First-principles data

[r2SCAN+D3(BJ)] Li2AlGaI8 in C2 (remark: doubtful: it includes the strain energy of another functional's geometry): formation energy per atom = -1.16 eV atom⁻¹
[vdW-DF-C09] NaLaHf2O6 in R3 (remark: doubtful): hole conductivity effective mass (directional harmonic mean) = 3.652 m_0